First-principles data

Task: estimate the HISS result for FrNaH2 (100) (P4/nmm) (film thickness 9.0 Å).
Answer: ionization potential 4.50 eV

Task: estimate the SCAN+rVV10 result for a 2D sheet of HfSe2 (R-3m) (2-layer).
Answer: ionization potential 5.83 eV

Task: estimate the r2SCAN meta-GGA result for Ba2CoB2O6 (100) (C2/m) (film thickness 12.5 Å) (remark: not the ground state).
Answer: ionization potential 3.19 eV

Task: estimate the DFT-LDA result for CsTlTe (11-20) (P3m1) (film thickness 7.5 Å).
Answer: ionization potential 3.58 eV

Q: What does r²SCAN+rVV10 give for a 2D sheet of PtSe2 (R-3m) (2-layer)?
A: The ionization potential is 5.56 eV.

Q: What does rSCAN give for B2PSb (11-20) (R3m) (film thickness 10.4 Å)?
A: The ionization potential is 4.89 eV.

Task: estimate the LAK result for GaNbO4 (010) (Pnc2) (film thickness 9.3 Å).
Answer: ionization potential 9.08 eV

Q: What does DFT-LDA give for the (11-20) surface of CsZnInCl6 (P312) (12.9 Å film)?
A: The ionization potential is 7.47 eV.